Simulation summary

[HSE06] tetragonal hafnium silicate (HfSiO4) [I4_1/amd], F_O, charge 0, spin 1/2, about Cs symmetry, nucleus: O with 1 Si at 1.65 Å and 2 Hf at 2.15 to 2.18 Å, 2.65 Å from the atom with the most spin (remark: this charge is never the stable one): ¹⁷O principal hyperfine coupling constant (smallest in magnitude) = -57.6 MHz, ¹⁷O A-tensor eigenvalue of intermediate magnitude = -57.6 MHz, ¹⁷O A-tensor eigenvalue of largest magnitude = -89.5 MHz, core correction A1c to the ¹⁷O Fermi-contact hyperfine coupling = 7.44 MHz
[HSE06] β-Ga2O3 [C2/m], C on O's site next to interstitial H, charge 0, spin 1/2, on the O site with 3 Ga at a mean 1.91 Å, about Cs symmetry, nucleus: O with 3 Ga at 1.83 to 1.97 Å, 3.03 Å from the atom with the most spin, mean of 2 alike (remark: this charge is never the stable one): ¹⁷O principal hyperfine coupling constant (smallest in magnitude) = -12.7 MHz, ¹⁷O A-tensor eigenvalue of intermediate magnitude = -12.8 MHz, ¹⁷O A-tensor eigenvalue of largest magnitude = -34.7 MHz, core correction A1c to the ¹⁷O Fermi-contact hyperfine coupling = 5.81 MHz
[HSE06] low quartz (silica), C_Si-v_O complex, charge -1, spin 1/2, about C1 symmetry, nucleus: O with 1 C at 1.35 Å and 1 Si at 1.69 Å, 1.35 Å from the atom with the most spin: ¹⁷O principal hyperfine coupling constant (smallest in magnitude) = -9.41 MHz, ¹⁷O A-tensor eigenvalue of intermediate magnitude = -11.7 MHz, ¹⁷O A-tensor eigenvalue of largest magnitude = -65.9 MHz, core correction A1c to the ¹⁷O Fermi-contact hyperfine coupling = 12.4 MHz
[HSE06] theta-alumina, N_O, charge 0, spin 1/2, on the O site with 3 Al at a mean 1.79 Å, about Cs symmetry, nucleus: O with 4 Al at 1.79 to 2.00 Å, 2.86 Å from the atom with the most spin, mean of 2 alike: ¹⁷O principal hyperfine coupling constant (smallest in magnitude) = 0.39 MHz, ¹⁷O A-tensor eigenvalue of intermediate magnitude = 0.43 MHz, ¹⁷O A-tensor eigenvalue of largest magnitude = -3.39 MHz, core correction A1c to the ¹⁷O Fermi-contact hyperfine coupling = 0.70 MHz
[HSE06] baddeleyite-type hafnium oxide, Mo_i, charge -1, spin 1/2, about C1 symmetry, nucleus: O with 4 Hf at 2.12 to 2.33 Å and 1 Mo at 2.36 Å, 2.36 Å from the atom with the most spin: ¹⁷O principal hyperfine coupling constant (smallest in magnitude) = -13.0 MHz, ¹⁷O A-tensor eigenvalue of intermediate magnitude = -15.2 MHz, ¹⁷O A-tensor eigenvalue of largest magnitude = -17.2 MHz, core correction A1c to the ¹⁷O Fermi-contact hyperfine coupling = 1.31 MHz
[HSE06] monoclinic ZrO2 [P21/c], F on O's site next to a vacancy of O, charge 0, spin 1/2, on the O site with 4 Zr at a mean 2.21 Å and the O site with 3 Zr at a mean 2.09 Å, about C1 symmetry, nucleus: O with 3 Zr at 2.05 to 2.14 Å, 5.08 Å from the atom with the most spin: ¹⁷O principal hyperfine coupling constant (smallest in magnitude) = -4.03 MHz, ¹⁷O A-tensor eigenvalue of intermediate magnitude = -4.14 MHz, ¹⁷O A-tensor eigenvalue of largest magnitude = -6.30 MHz, core correction A1c to the ¹⁷O Fermi-contact hyperfine coupling = 0.35 MHz
[HSE06] hexagonal lanthanum oxide, N_O-v_La complex, charge +1, spin 1/2, on the O site with 4 La at a mean 2.39 Å, about C1 symmetry, nucleus: O with 1 N at 1.37 Å and 3 La at 2.55 to 2.58 Å, 1.37 Å from the atom with the most spin: ¹⁷O principal hyperfine coupling constant (smallest in magnitude) = 9.01 MHz, ¹⁷O A-tensor eigenvalue of intermediate magnitude = 11.2 MHz, ¹⁷O A-tensor eigenvalue of largest magnitude = -64.4 MHz, core correction A1c to the ¹⁷O Fermi-contact hyperfine coupling = 18.6 MHz
[HSE06] alpha-quartz germanium dioxide [P3_121], F_O, charge 0, spin 1/2, about C1 symmetry, nucleus: O with 2 Ge at 1.73 to 1.78 Å, 1.78 Å from the atom with the most spin (remark: this charge is never the stable one): ¹⁷O principal hyperfine coupling constant (smallest in magnitude) = -72.2 MHz, ¹⁷O A-tensor eigenvalue of intermediate magnitude = -73.0 MHz, ¹⁷O A-tensor eigenvalue of largest magnitude = -114 MHz, core correction A1c to the ¹⁷O Fermi-contact hyperfine coupling = 9.61 MHz
[HSE06] rutile (titanium dioxide), H_i, charge 0, spin 1/2, about C1 symmetry, nucleus: O with 3 Ti at 1.88 to 2.02 Å, 2.02 Å from the atom with the most spin: ¹⁷O principal hyperfine coupling constant (smallest in magnitude) = 0.51 MHz, ¹⁷O A-tensor eigenvalue of intermediate magnitude = 9.17 MHz, ¹⁷O A-tensor eigenvalue of largest magnitude = 12.3 MHz, core correction A1c to the ¹⁷O Fermi-contact hyperfine coupling = -1.61 MHz
[HSE06] bixbyite indium oxide, Ca_In, charge 0, spin 1/2, on the In site with 6 O at a mean 2.18 Å, about C1 symmetry, nucleus: O with 2 In at 2.16 to 2.23 Å and 1 Ca at 2.42 Å, with the most spin (remark: a lower, rearranged state exists): ¹⁷O principal hyperfine coupling constant (smallest in magnitude) = 74.9 MHz, ¹⁷O A-tensor eigenvalue of intermediate magnitude = 77.1 MHz, ¹⁷O A-tensor eigenvalue of largest magnitude = -272 MHz, core correction A1c to the ¹⁷O Fermi-contact hyperfine coupling = 99.7 MHz
[HSE06] MgO [Fm-3m], vacancy of Mg, charge -1, spin 1/2, about C4v symmetry, nucleus: O with 6 Mg at 2.08 to 2.15 Å, 2.93 Å from the atom with the most spin, mean of 4 alike (remark: HSE06, which gave the structure, may spread the hole too far): ¹⁷O principal hyperfine coupling constant (smallest in magnitude) = 2.78 MHz, ¹⁷O A-tensor eigenvalue of intermediate magnitude = 2.81 MHz, ¹⁷O A-tensor eigenvalue of largest magnitude = -11.9 MHz, core correction A1c to the ¹⁷O Fermi-contact hyperfine coupling = 3.91 MHz